Simulation summary

WMoSe2Te2 (P3m1), neutral Se vacancy (next to 3 Mo), 24-atom cell by rev-vdW-DF2 => calculated HOMO-LUMO gap 0.038 eV
AsGa3PSb(11-20) surface (P3m1), 4.1 Å thick layer by GGA-PBEsol => conduction band minimum below the vacuum level 3.80 eV
Mg2ZnCl6 (C2/m) by MACE-MPA-0+D3(BJ) (machine-learned potential) => heat of formation -1.82 eV/atom
ordered Hf0.75Zr0.25O2 (I-42m), point defect V_Hf (q = 0) (site 2 of 2), 24 atoms per supercell by GGA-PBEsol => mean radial displacement of the defect's first coordination shell (positive outward) 0.134 Å, maximum displacement of a host atom from its unrelaxed position 0.174 Å
RuPb2 (P42/mnm), (100) surface, 6.7 Å film by GGA-PBEsol => vacuum work function 4.05 eV
IrCo6 (C2/m), (100) surface, 12.4 Å film by GGA-PBEsol => net spin moment 1.46 μB/atom
GeHfO8SiSn (I-4m2) by MACE-MPA-0+D3(BJ) (machine-learned potential) => heat of formation -2.40 eV/atom
orthorhombic tridymite (silica) (C2221), (110) surface, 13.2 Å thick layer by PBE+D3(BJ) (remark: doubtful: it includes the strain energy of another functional's geometry) => surface energy σ 1.80 J m⁻²; vs measured: SiO2 (amorphous, fused silica): mean surface energy = 0.3 J/m² (approximate, solid-vapour)